First-principles data

r²SCAN+rVV10 predicts that AuCeSb2 (P4/nmm, No. 129) has a g(EF) of 0.47 per eV per atom. r2SCAN gives In2Ni9Tb (P4/mbm, No. 127) a g(EF) of 0.77 per eV per atom. r2SCAN predicts that Au2La3O (C2/c, No. 15) has a g(EF) of 0.71 per eV per atom. r2SCAN predicts that PbCo2Lu2 (Cmmm, No. 65) has a g(EF) of 0.26 per eV per atom. r2SCAN predicts that Rh6Ce2H (Fm-3m, No. 225) has a g(EF) of 0.78 per eV per atom. r2SCAN gives Pd3Sr2Sb (R-3m, No. 166) a g(EF) of 0.37 per eV per atom. r2SCAN predicts that AuPdRhTi (Pmmm, No. 47) has a g(EF) of 0.19 per eV per atom. r2SCAN gives Cu13Pd3 (Amm2, No. 38) a g(EF) of 0.29 per eV per atom. r2SCAN predicts that Ga2CuIr2FeHf2 (P-4m2, No. 115) has a g(EF) of 0.50 per eV per atom. r2SCAN predicts that Mg2TaPd8 (C2/m) has a g(EF) of 0.51 per eV per atom. r2SCAN predicts that InNb6Te8 (P-6) has a g(EF) of 0.34 per eV per atom. r²SCAN+rVV10 gives AuLa4TeSe2 (P2/m, No. 10) a g(EF) of 0.76 per eV per atom. r²SCAN+U gives ZrNi4Cu3O12 (Im-3, No. 204) a g(EF) of 0.17 per eV per atom. r2SCAN predicts that IrCo2Zr2 (Immm, No. 71) has a g(EF) of 0.76 per eV per atom. r2SCAN gives BiZr5As2 (I4/mcm, No. 140) a g(EF) of 0.49 per eV per atom. r2SCAN gives Pd4Ba3As4 (Pmmm, No. 47) a g(EF) of 0.32 per eV per atom.